Formula & Space group & Functional & Static dielectric constant ε$_{0}$ \\
\hline
SrBiMnFeO6 & R3 & r²SCAN+U, with PBEsol+U's ε∞ & 47.1 \\
monoclinic FeSrSbO$_{5}$ & C2/c & r²SCAN+U, with HSE06's ε∞ & 11.3 \\